Computed values

With LAK on r2SCAN geometries, we obtain for a Zn atom (neighbours O at 1.94, 2.00, 2.06 and 2.20 Å; nearest metal Zn at 3.11 Å; 2.09 Å from the defect) at an O vacancy (charge +1; the missing O was bonded to 2 In and 2 Zn; nearest metals Zn at 1.8 Å, In at 2.0 Å, Zn at 2.1 Å, In at 2.4 Å and Ga at 3.4 Å) in InGaZnO$_4$ quenched into the amorphous state at 270 K ps⁻¹ (remark: a learned potential made the glass; it may ionize in a larger cell; this form is never the stable one in HSE06) a s-projected atomic spin population (PAW sphere) of 0.013 electrons, a p-electron spin moment of the atom within its PAW sphere of 0.008 electrons and an on-site d spin population (PAW sphere) of 0.007 electrons.
Calculations on an O atom (neighbours Ga at 1.78 Å (which has 3 O), Zn at 1.96 Å (5 O), Zn at 2.03 Å (4 O); 3.0 Å from the defect) at an O vacancy (charge +1; the missing O was bonded to 1 In and 3 Ga; nearest metals Ga at 1.6 Å, Ga at 1.8 Å, Ga at 2.3 Å, In at 2.4 Å and Ga at 3.2 Å) in amorphous In-Ga-Zn oxide (In:Ga:Zn = 1:3:2) with HSE06 on r2SCAN geometries (remark: a learned potential made the glass; this form is never the stable one in HSE06) yield a s-projected atomic spin population (PAW sphere) of 0.004 electrons and a p-electron spin moment of the atom within its PAW sphere of 0.091 electrons.